PBEsol gives Sr₂PtH₄ (space group I4/mmm) (remark: doubtful) an average electronic part of the relative permittivity of 9.990 and a polarization-averaged long-wavelength refractive index of 3.161.
AM05 gives GaVO₄ (gallium vanadate) (space group F4̄3m) an average electronic part of the relative permittivity of 2.705, a polarization-averaged long-wavelength refractive index of 1.645 and a n_e − n_o of 0.000.
PBEsol gives FrTl2NbS4 (space group I-42m) an average electronic part of the relative permittivity of 5.832, a polarization-averaged long-wavelength refractive index of 2.415 and a n_e − n_o of -0.389.
PBEsol gives Zn₅SSe₄ (space group I4̄) (remark: doubtful: two programs disagree under PBEsol) an average electronic part of the relative permittivity of 7.143 and a polarization-averaged long-wavelength refractive index of 2.673.